Calculated properties

Task: estimate the PET-OMat-S (machine-learned potential) result for an aluminum atom occupying a cobalt lattice site (Al_{Co}) in fluorite-type cobalt disilicide (1 out of 8).
Answer: substitution energy E_sub 2.6 eV

Q: What does PET-MAD-S 1.6 (machine-learned potential) give for the (001) surface of β-WB [Cmcm] (7.8 Å film)?
A: The specific surface energy is 3.6 J m-2.

Q: What does PBE give for an ordered Sn0.5Si0.5O2(010) slab [Cmmm, No. 65] (13.0 Å thick film)?
A: The EA is 5.9 eV.

Q: What does HSE06@PBE give for an ordered Sn0.25Si0.75(11-20) slab [R3m, No. 160] (6.0 Å layer with hydrogen surface passivation)?
A: The theoretical lowest direct bandgap is 2.077 eV.

Q: What does MACE-MPA-0+D3(BJ) (machine-learned potential) give for InGa2Sb3 [Cm, No. 8]?
A: The average volume per atom is 31 Å^3/atom.

Task: estimate the PBE result for a beta-carborundum(110) slab (4.6 Å layer with hydrogen surface passivation).
Answer: nucleus-to-nucleus film thickness excluding hydrogen atoms 3.072 Å and d_min (non-H atoms only) 1.879 Å

Task: estimate the HSE06@PBE result for a (10-10)-oriented film of zinc telluride (approximately 11 Å thick, with O on the outermost Te sites).
Answer: ionization potential 5.7 eV

Task: estimate the PW91 result for a PbSnTe2(110) slab [P4/mmm, No. 123] (13.0 Å thick film) (remark: doubtful: it includes the strain energy of another functional's geometry).
Answer: specific surface energy 0.1 J m-2

Task: estimate the PBEsol result for a neutral Al vacancy in GaAlN2 [P3m1] (36-atom cell, from the pure elements).
Answer: ΔEf 9.4 eV

Task: estimate the PBEsol result for a NiCuAl2(110) slab [P4/mmm, No. 123] (10.2 Å thick film).
Answer: nearest-neighbor distance averaged over all atoms 2.467 Å, slab thickness between the outermost nuclei 8.372 Å and closest atom–atom distance 2.382 Å

Task: estimate the revTPSS result for a neutral nitrogen-site vacancy (V_{N}) (site 5 of 6) in Sc2InAl3N6 [Amm2, No. 38] (24-atom cell, μi = μi(pure element)) (remark: doubtful: it includes the strain energy of another functional's geometry).
Answer: ΔEf 2.7 eV

Task: estimate the r2SCAN result for a thortveitite-type manganese(II) pyrovanadate(110) slab (10.2 Å thick film).
Answer: net magnetization 0.9 μ_B/atom

Task: estimate the PBE result for the (001) surface of NiSi [Pmmn] (9.4 Å film).
Answer: WF 4.6 eV
In experiments on NiSi (Pnma), the work function is 4.84 eV.

Q: What does revTPSS give for an isolated sheet of GeSb2Se4 [R3m, No. 160] (2-layer)?
A: The theoretical band-gap energy is 0.0 eV.

Q: What does WC give for a tellurium atom occupying a selenium lattice site (Te_{Se}) in pyrite-type cobalt diselenide (dopant: Te, 12.5%)?
A: The density of states N(E) averaged over approximately EF ± 0.4 eV is 0.692 states/eV per atom, the spin polarization ratio near the Fermi energy is 2.98 %, the total spin moment per cell is 1.642 μB and the largest on-site spin moment is 0.572 μB.

Q: What does PBE give for a nitrogen atom occupying a carbon lattice site (N_{C}) (next to 3 Nb and 3 Ti) in Ti3NbAl2C2 [P3m1, No. 156] (1 out of 8)?
A: The substitution energy E_sub is -1.4 eV.

Task: estimate the PBEsol result for a phosphorus atom occupying an oxygen lattice site (P_{O}) in a sheet of caustic soda (dopant: P, 25%) (remark: doubtful).
Answer: WF 4.6 eV

Task: estimate the PET-OMAD-S (machine-learned potential) result for Li3LaAg4 [Im-3m, No. 229].
Answer: average volume per atom 20 Å^3/atom

Q: What does PET-MAD-S 1.6 (machine-learned potential) give for GaInAsBi [R3m, No. 160]?
A: The average volume per atom is 30 Å^3/atom.

Task: estimate the r2SCAN+rVV10 result for a TlSe-type thallium indium sulfide(100) slab [I4/mcm, No. 140] (7.7 Å thick film).
Answer: specific surface energy 0.3 J m-2

Task: estimate the LDA result for a titanium atom occupying a scandium lattice site (Ti_{Sc}) in ScZnSi [P-6m2, No. 187] (dopant: Ti, 25%).
Answer: density of states N(E) averaged over approximately EF ± 0.4 eV 0.438 states/eV per atom

Task: estimate the PBEsol result for ordered CdS0.75Te0.25 [Pmm2, No. 25].
Answer: Hill shear modulus 16.68 GPa, Young's modulus E in the Hill approximation 45.51 GPa, highest zone-center phonon frequency of the computed cell 281.9 1/cm, νH 0.364, polycrystalline longitudinal elastic wave velocity vl 3.861 km/s and transverse wave speed cT in a polycrystalline solid 1.783 km/s

Q: What does LDA give for a BaAg2TiS4(010) slab [I222, No. 23] (10.5 Å thick film)?
A: The EA is 4.9 eV.

Task: estimate the SevenNet-0 (machine-learned potential) result for LuScTa2O8 [Cm, No. 8].
Answer: transverse wave speed cT in a polycrystalline solid 2.618 km/s and elastic Debye temperature θD 359.9 K